DFT results

| Formula | System | Functional | Remark | Result |
|---|---|---|---|---|
| bare W(110) | reaction [C4H9N]H* + HfCl4 → [C4H9N]HfCl3* + HCl at a full inhibitor layer of butylamine (bound by BuNH2 → C4H10N* + ½ H2; 6.1 per nm²), less one molecule per cell,, 1.48 nm² cell | optB88-vdW//r2SCAN+rVV10 | not checked against measurements; from a constrained structure, not a true saddle; the top may be a constrained point on the way into the layer | transition-state energy (relative to the separated reactants) 1.65 eV |
| a-Al2O3 slab with 7.2 surface OH per nm² | reaction O-[C4H12NSi]* + Hf(NMe2)4 → O-Hf(NMe2)3* + [C4H12NSi]NMe2 (Hf(NMe2)4 = tetrakis(dimethylamido)hafnium) at a full inhibitor layer of bis(dimethylamino)dimethylsilane (bound by SiMe2(NMe2)2 + H* → SiC4H12N* + C2H7N; 1.8 per nm²), less one molecule per cell,, surface cell area 1.11 nm² | HSE06-D3(BJ)//r2SCAN+rVV10 | not checked against measurements; from a constrained structure, not a true saddle; one patch of a glass that a learned potential made; the slab has a lower form | transition-state energy (relative to the separated reactants) 0.19 eV |
| clean (0001) facet of Ru | reaction Ru(EtCp)2 → C14H17Ru* + H* (by C-H scission; Ru(EtCp)2 = bis(ethylcyclopentadienyl)ruthenium) at a full inhibitor layer of methanethiol (bound by MeSH → CH3S* + ½ H2; 6.3 per nm²), surface cell area 1.57 nm² | r2SCAN+rVV10 | not checked against measurements; a spectator ligand has slipped on or left its metal; the inhibitors move aside, over an unknown barrier | transition-state energy (relative to the separated reactants) 2.75 eV; activation barrier (from the adsorbed state) 3.43 eV; shift of the transition-state energy by the inhibitor (inhibited less uninhibited surface, each at its best site) 5.04 eV; reaction energy (from the separated reactants to the adsorbed products) 2.48 eV |
| a-SiO2 slab with 4.1 surface OH per nm² | reaction O-H* + MoO2Cl2 → O-MoO2Cl* + HCl at a full inhibitor layer of (3-aminopropyl)triethoxysilane (bound by APTES + H* → SiC7H18NO2* + C2H6O; 1.4 per nm²), surface cell area 1.45 nm² | r2SCAN+rVV10 | not checked against measurements; an unconfirmed saddle; one patch of a glass that a learned potential made; the slab has a lower form | transition-state energy (relative to the separated reactants) 0.03 eV; activation barrier (from the adsorbed state) 1.03 eV |
| hydrogenated amorphous silicon carbonitride (SiCN:H) with 21% H (modelled as Si46N32C26H28) | reaction Si-H + NH3 → Si-NH2 + H2 of one molecule with one Si-H bond, at one 1.48 Å bond picked as typical, with the attacked Si bonded to 1 H, 1 N and 2 C, and the leaving H to 1 Si | r2SCAN on r2SCAN+rVV10 geometries | barely checked against measurements; the glass is a bond-switching model; this glass's gap and easiest reactions may be those of defects; probably about 0.2 eV too low, to judge by coupled cluster on molecules | transition-state energy (relative to the free gas and the empty glass) 2.20 eV; activation barrier (from the molecule's lowest state beside the bond) 2.34 eV |
| NH2/NH-terminated amorphous Si3N4 (4.3 NH2/nm², 4.3 NH/nm²) | reaction N-H* + Ru(EtCp)2 → N-Ru(EtCp)* + EtCpH (Ru(EtCp)2 = bis(ethylcyclopentadienyl)ruthenium) at a full inhibitor layer of butanoic acid (bound by nPrCOOH + NH2* → C4H7O2* + NH3; 4.3 per nm²), less one molecule per cell,, surface cell area 1.16 nm² | HSE06-D3(BJ)//r2SCAN+rVV10 | not checked against measurements; an unconfirmed saddle; its edge-sharing tetrahedra may be unusually reactive; one patch of a glass that a learned potential made; the slab has a lower form | transition-state energy (relative to the separated reactants) 3.52 eV; activation barrier (from the adsorbed state) 4.30 eV; shift of the transition-state energy by the inhibitor (inhibited less uninhibited surface, each at its best site) 1.85 eV |
| Cu2O(100) surface bearing 5.6 bridging OH groups per nm², representing the native oxide of copper | reaction O-H* + Ru(cymene)(chd) → O-Ru(cymene)(chd·H)* (Ru(cymene)(chd) = (1,3-cyclohexadiene)(p-cymene)ruthenium), surface cell area 1.43 nm² | HSE06-D3(BJ)//r2SCAN+rVV10 | r2SCAN+rVV10 missed its lab check on barriers; a lower path may exist | transition-state energy (relative to the separated reactants) 0.25 eV |
| a-HfO2 slab with 6.7 surface OH per nm² | reaction [C2H3O2]* + Hf(MeCp)2Me(OMe) → Me* + [C2H3O2]Hf(MeCp)2(OMe)* (Hf(MeCp)2Me(OMe) = methoxo(methyl)bis(methylcyclopentadienyl)hafnium) at a full inhibitor layer of acetic acid (bound by AcOH + OH* → C2H3O2* + H2O; 6.7 per nm²), surface cell area 1.19 nm² | ωB97M-V//r2SCAN+rVV10 | not checked against measurements; one patch of a glass that a learned potential made; other bonds change too | transition-state energy (relative to the separated reactants) 0.88 eV; activation barrier (from the adsorbed state) 1.90 eV; reaction energy (from the separated reactants to the adsorbed products) 0.68 eV |
| a-TiO2 slab with 4.1 surface OH per nm² | reaction O-[C4H12NSi]* + HfCl4 → O-HfCl3* + [C4H12NSi]Cl* at a full inhibitor layer of bis(dimethylamino)dimethylsilane (bound by SiMe2(NMe2)2 + H* → SiC4H12N* + C2H7N; 2.0 per nm²), surface cell area 1.46 nm² | HSE06-D3(BJ)//r2SCAN+rVV10 | not checked against measurements; one patch of a glass that a learned potential made | transition-state energy (relative to the separated reactants) -0.40 eV; activation barrier (from the adsorbed state) 1.06 eV; reaction energy (from the separated reactants to the adsorbed products) -0.95 eV |
| amorphous SiOCN containing 11 atomic percent hydrogen (modeled as Si40O40N18C10H14) | reaction Si-C + HF → Si-F + H-C of one molecule with one Si-C bond, for one representative 1.84 Å Si–C bond, attacked Si coordinated by 1 O and 3 C, leaving C by 2 H and 2 Si, at 105°, 109° and 114° to the breaking bond | r2SCAN on r2SCAN+rVV10 geometries | barely checked against measurements; the glass is a bond-switching model; probably about 0.2 eV too low, to judge by coupled cluster on molecules | transition-state energy (relative to the free gas and the empty glass) 1.71 eV; activation barrier (from the molecule's lowest state beside the bond) 1.02 eV |
| bare TiN(100) | reaction [C5H7O2]* + Zr(NMe2)4 → NMe2* + [C5H7O2]Zr(NMe2)3* (Zr(NMe2)4 = tetrakis(dimethylamido)zirconium) at a full inhibitor layer of acetylacetone (enol) (bound by Hacac → C5H7O2* + ½ H2; 3.4 per nm²), 1.78 nm² cell | rev-vdW-DF2//r2SCAN+rVV10 | not checked against measurements; from a constrained structure, not a true saddle | transition-state energy (relative to the separated reactants) 3.66 eV |
| bare Cu(111) | reaction [C6H5S]* + HfCp(NMe2)3 → NMe2* + [C6H5S]Hf(C5H5)(NMe2)2 (HfCp(NMe2)3 = (cyclopentadienyl)tris(dimethylamido)hafnium) at a full inhibitor layer of benzenethiol (bound by PhSH → C6H5S* + ½ H2; 5.4 per nm²), 1.48 nm² cell | optB88-vdW//r2SCAN+rVV10 | not checked against measurements; a surface atom is drawn up, over an unknown barrier; an inhibitor lifts off the surface, over an unknown barrier; from a constrained structure, not a true saddle | transition-state energy (relative to the separated reactants) 0.55 eV; activation barrier (from the adsorbed state) 1.44 eV |
| amorphous SiN:H network in which H makes up 20% of the atoms (Si44N62H26 cell) | reaction Si-H + H2S → Si-SH + H2 of one molecule with one Si-H bond, one site selected for low TS energy, d(Si–H) = 1.48 Å, attacked Si with 1 H and 3 N neighbors, leaving H with 1 Si | rev-vdW-DF2 on r2SCAN+rVV10 geometries | barely checked against measurements; the glass is a bond-switching model; other bonds change too; probably about 0.2 eV too low, to judge by coupled cluster on molecules | transition-state energy (relative to the free gas and the empty glass) 1.05 eV; activation barrier (from the molecule's lowest state beside the bond) 1.85 eV |
| P2O5-SiO2 glass with an atomic ratio Si:P of 8:1 (model composition Si32P4O74) | reaction Si-O + HBr → Si-Br + H-O of one molecule with one Si-O bond, avg. over 3 typical bond sites | rev-vdW-DF2 on r2SCAN+rVV10 geometries | barely checked against measurements; the glass is a bond-switching model; probably about 0.2 eV too low, to judge by coupled cluster on molecules; at some sites the attacked bond doesn't fully break | transition-state energy (relative to the free gas and the empty glass) 1.77 eV; activation barrier (from the molecule's lowest state beside the bond) 1.57 eV |
| hydroxylated monoclinic ZrO2(-111), with 4.5 bridging OH per nm² | reaction HfI4 → HfI3* + I*, 1.33 nm² cell | rev-vdW-DF2//r2SCAN+rVV10 | r2SCAN+rVV10 missed its lab check on barriers | transition-state energy (relative to the separated reactants) -2.34 eV |
| clean (001) surface of C54-type TiSi2 | reaction HfCl4 → HfCl3* + Cl* at a full inhibitor layer of butylphosphonic acid (bound by BuPO3H2 → PC4H10O3* + H*; 3.8 per nm²), less one molecule per cell,, surface cell area 1.57 nm² | rev-vdW-DF2//r2SCAN+rVV10 | not checked against measurements; an unconfirmed saddle; other bonds change too; the slab has a lower form | transition-state energy (relative to the separated reactants) -1.38 eV; activation barrier (from the adsorbed state) 0.30 eV; shift of the transition-state energy by the inhibitor (inhibited less uninhibited surface, each at its best site) 1.83 eV |
| Si4O5N2 glass | reaction Si-N + NH3 → Si-NH2 + H-N of one molecule with one Si-N bond, cleavage of one 1.81 Å bond selected for a low-lying TS, attacked Si coordinated to 2 O and 2 N, departing N to 3 Si at 86° and 150° relative to the cleaved bond | r2SCAN on r2SCAN+rVV10 geometries | barely checked against measurements; a learned potential made the glass; probably about 0.2 eV too low, to judge by coupled cluster on molecules | transition-state energy (relative to the free gas and the empty glass) 0.38 eV |
| amorphous AlN | reaction Al-N + NH3 → Al-NH2 + H-N of one molecule with one Al-N bond, at one 1.86 Å bond picked for a low product, with the attacked Al bonded to 4 N, and the leaving N to 4 Al at angles of 94°, 101° and 139° to the bond | PBE0-D3(BJ) on r2SCAN+rVV10 geometries | barely checked against measurements; a learned potential made the glass; other bonds change too; probably about 0.2 eV too low, to judge by coupled cluster on molecules; the search is unsure in glasses with a metal; the attacked bond doesn't fully break; includes a lasting rearrangement of the glass | transition-state energy (relative to the free gas and the empty glass) 0.42 eV |
| 2×1-reconstructed Si(100) with both atoms of each dimer terminated by one H apiece | reaction [C4H10O3P]* + Ru(tmm)(CO)3 → [C4H10O3P]Ru(tmm)(CO)2* + CO (Ru(tmm)(CO)3 = tricarbonyl(trimethylenemethane)ruthenium) at a full inhibitor layer of butylphosphonic acid (bound by BuPO3H2 + H* → PC4H10O3* + H2; 5.1 per nm²), less one molecule per cell,, surface cell area 1.18 nm² | optB88-vdW//r2SCAN+rVV10 | not checked against measurements; from a constrained structure, not a true saddle | transition-state energy (relative to the separated reactants) 1.48 eV; activation barrier (from the adsorbed state) 2.27 eV |
| amorphous SiBCN containing 8 atomic percent hydrogen (modeled as Si28B24N54C8H10) | reaction B-C + H2 → B-H + H-C of one molecule with one B-C bond, one representative bond, d(B–C) = 1.55 Å, attacked B bound to 2 N + 1 C, leaving C to 2 B + 2 Si, angles to the bond at C = 99°, 111°, 118° | r2SCAN on r2SCAN+rVV10 geometries | barely checked against measurements; the glass is a bond-switching model; other bonds change too; this glass's gap and easiest reactions may be those of defects; probably about 0.2 eV too low, to judge by coupled cluster on molecules | transition-state energy (relative to the free gas and the empty glass) 2.16 eV; activation barrier (from the molecule's lowest state beside the bond) 2.17 eV |
| Si36F8O68 model of FSG (SiOF) containing 7 atom % F | reaction Si-F + HBr → Si-Br + HF of one molecule with one Si-F bond, local environment of one 1.58 Å bond selected for low product-state energy: target Si linked to 1 F and 3 O, outgoing F to 1 Si | r2SCAN+rVV10 | barely checked against measurements; the glass is a bond-switching model; probably about 0.2 eV too low, to judge by coupled cluster on molecules | transition-state energy (relative to the free gas and the empty glass) 1.48 eV; activation barrier (from the molecule's lowest state beside the bond) 1.89 eV |
| clean (110) facet of Mo | reaction MoO2Cl2 → MoOCl2* + O* at a full inhibitor layer of CF3COOH (bound by CF3COOH → C2OF3* + O* + ½ H2; 3.9 per nm²), surface cell area 1.54 nm² | r2SCAN+rVV10 | not checked against measurements; its electronic state is in doubt | transition-state energy (relative to the separated reactants) -1.57 eV; activation barrier (from the adsorbed state) 0.36 eV; shift of the transition-state energy by the inhibitor (inhibited less uninhibited surface, each at its best site) 3.59 eV |